DFT results

ordered SnSe$_{0.75}$Te$_{0.25}$ (space group R$\bar{3}$m, no. 166), +0.75% biaxial strain in the (0001) plane
functional: HISS
strain energy per atom: 0.778 meV per atom
mean in-plane stress (negative in compression): 0.446 GPa

ordered Ge$_{0.5}$SiSn$_{0.5}$PbC$_{2}$ (space group P1, no. 1), -0.5% uniaxial strain along [001]
functional: DFT (PBEsol)
strain energy per atom: 0.253 meV per atom
longitudinal stress in uniaxial tension (+) or compression (−): -1.009 GPa

ordered AlP$_{0.25}$As$_{0.5}$Sb$_{0.25}$ (space group P$\bar{4}$2m, no. 111), +2.4% uniaxial strain along [110], other dimensions held
functional: DFT (PBEsol)
strain energy per atom: 5.086 meV per atom
longitudinal stress in uniaxial tension (+) or compression (−): 2.865 GPa

AcRhH$_{6}$ (actinium rhodium hydride) (space group R$\bar{3}$m, no. 166), -1% biaxial strain in the (0001) plane
functional: r2SCAN+D3(BJ)-ATM+SOC
strain energy per atom: 0.940 meV per atom
mean in-plane stress (negative in compression): -1.526 GPa

Ca2PbBr6 (space group C2/m), +1.2% biaxial strain in the (001) plane
functional: rVV10
strain energy per atom: 0.952 meV per atom
mean in-plane stress (negative in compression): 0.374 GPa

rocksalt tin telluride (space group Fm$\bar{3}$m, no. 225), +2% biaxial strain in the (111) plane, other dimensions held
functional: N12
strain energy per atom: 6.574 meV per atom
mean in-plane stress (negative in compression): 1.713 GPa

Ba2CuNiO4 (space group C2/m), -2% biaxial strain in the (001) plane
functional: SevenNet-l3i5+D3(BJ) (machine-learned potential)
strain energy per atom: 7.161 meV per atom
mean in-plane stress (negative in compression): -3.706 GPa

Heusler HfCo$_{2}$Ga, -3% uniaxial strain along [111]
functional: MACE-MPA-0 (machine-learned potential)
strain energy per atom: 12.41 meV per atom
longitudinal stress in uniaxial tension (+) or compression (−): -10.22 GPa

ordered RbIBr$_{0.5}$Cl$_{0.5}$ (space group Cm, no. 8), +2.25% shear strain between [001] and [010]
functional: CHGNet 0.3.0 (machine-learned potential)
remark: doubtful: it relaxed to a cell whose proportions differ from the given one's by over 8%
strain energy per atom: 0.561 meV per atom
shear stress: 0.185 GPa

Sn2Ge5Si (space group P3m1), -1.5% uniaxial strain along [0001]
functional: HISS
strain energy per atom: 2.797 meV per atom
longitudinal stress in uniaxial tension (+) or compression (−): -2.391 GPa

ordered Sc$_{0.5}$Al$_{0.5}$N (space group P$\bar{4}$m2, no. 115), -1% biaxial strain in the (001) plane
functional: WC
strain energy per atom: 1.361 meV per atom
mean in-plane stress (negative in compression): -1.789 GPa

B$_{4}$P$_{2}$AsSb (space group P$\bar{4}$m2, no. 115), -4.5% uniaxial strain along [001]
functional: TM
strain energy per atom: 20.90 meV per atom
longitudinal stress in uniaxial tension (+) or compression (−): -10.68 GPa

Al3AsSb2 (space group I-4m2), -3.6% biaxial strain in the (001) plane, other dimensions held
functional: optB86b-vdW
strain energy per atom: 31.05 meV per atom
mean in-plane stress (negative in compression): -5.418 GPa

Ga$_{2}$AlNP$_{2}$ (space group Imm2, no. 44), -3% biaxial strain in the (001) plane
functional: N12
strain energy per atom: 16.64 meV per atom
mean in-plane stress (negative in compression): -5.532 GPa

HfRuRhGa (space group F-43m), +3% biaxial strain in the (001) plane
functional: PET-OMat-S (machine-learned potential)
strain energy per atom: 27.94 meV per atom
mean in-plane stress (negative in compression): 9.457 GPa

chalcopyrite ZnGeSb$_{2}$, -3% biaxial strain in the (001) plane
functional: DFT-LDA
strain energy per atom: 14.48 meV per atom
mean in-plane stress (negative in compression): -2.955 GPa

cadmium cyanamide (space group R$\bar{3}$m, no. 166), +1.6% biaxial strain in the (11-20) plane
functional: r2SCAN meta-GGA
strain energy per atom: 3.887 meV per atom
mean in-plane stress (negative in compression): 3.056 GPa

β-silicon nitride (space group P6$_{3}$/m, no. 176), -2% uniaxial strain along [0001]
functional: GFN1-xTB (tight binding)
strain energy per atom: 4.733 meV per atom
longitudinal stress in uniaxial tension (+) or compression (−): -6.722 GPa

SnGeS4 (space group I-4), +4.5% biaxial strain in the (100) plane, other dimensions held
functional: PET-OMAD-S (machine-learned potential)
strain energy per atom: 13.74 meV per atom
mean in-plane stress (negative in compression): 1.741 GPa

Cs$_{2}$Cd$_{2}$SPo$_{2}$ (space group C2/m, no. 12), +3% uniaxial strain along [001]
functional: DFT (PBEsol)
strain energy per atom: 1.515 meV per atom
longitudinal stress in uniaxial tension (+) or compression (−): 0.441 GPa

indium vanadate (space group Cmcm, no. 63), -0.75% biaxial strain in the (100) plane
functional: r2SCAN meta-GGA
strain energy per atom: 0.572 meV per atom
mean in-plane stress (negative in compression): -0.907 GPa

BeHg$_{2}$ZnTe$_{4}$ (beryllium mercury zinc telluride) (space group R3m, no. 160), +1.2% biaxial strain in the (10-10) plane
functional: r2SCAN meta-GGA
strain energy per atom: 2.164 meV per atom
mean in-plane stress (negative in compression): 0.945 GPa

wurtzite magnesium selenide, +2.25% uniaxial strain along [1-100], other dimensions held
functional: DFT-LDA
strain energy per atom: 2.561 meV per atom
longitudinal stress in uniaxial tension (+) or compression (−): 1.623 GPa

ordered PbSnS$_{0.5}$Se$_{1.5}$ (space group Pmm2, no. 25), +0.75% uniaxial strain along [010]
functional: DFT (PBEsol)
strain energy per atom: 0.641 meV per atom
longitudinal stress in uniaxial tension (+) or compression (−): 1.014 GPa

ordered Sn$_{0.5}$Ge$_{0.5}$O$_{2}$ (space group Cmmm, no. 65), +3% biaxial strain in the (001) plane
functional: DFT (PBEsol)
strain energy per atom: 17.75 meV per atom
mean in-plane stress (negative in compression): 8.472 GPa

B6Sb5P (space group P31m), +1.5% shear strain between [11-20] and [0001]
functional: r2SCAN meta-GGA
strain energy per atom: 1.000 meV per atom
shear stress: 1.270 GPa

GaAlN2 (space group R-3m), +0.75% uniaxial strain along [0001]
functional: MACE-MPA-0 (machine-learned potential)
strain energy per atom: 0.772 meV per atom
longitudinal stress in uniaxial tension (+) or compression (−): 3.658 GPa

ZnSnP2 (space group P-4m2), -2% biaxial strain in the (001) plane
functional: MACE-MPA-0 (machine-learned potential)
strain energy per atom: 5.984 meV per atom
mean in-plane stress (negative in compression): -2.054 GPa

Sr$_{4}$SnTe$_{5}$ (strontium tin telluride) (space group I4/mmm, no. 139), -1.5% uniaxial strain along [001]
functional: DFT (PBEsol)
strain energy per atom: 2.353 meV per atom
longitudinal stress in uniaxial tension (+) or compression (−): -1.474 GPa

KGaSe$_{2}$ (potassium gallium selenide) (space group C2/c, no. 15), +2.4% biaxial strain in the (001) plane
functional: r2SCAN meta-GGA
strain energy per atom: 2.617 meV per atom
mean in-plane stress (negative in compression): 0.538 GPa

Li$_{5}$PS (space group P4/mmm, no. 123), +1.6% uniaxial strain along [001], other dimensions held
functional: r2SCAN meta-GGA
strain energy per atom: 0.825 meV per atom
longitudinal stress in uniaxial tension (+) or compression (−): 1.160 GPa

indium monosulfide (space group Pnnm, no. 58), -0.5% biaxial strain in the (001) plane
functional: r2SCAN meta-GGA
strain energy per atom: 0.348 meV per atom
mean in-plane stress (negative in compression): -0.457 GPa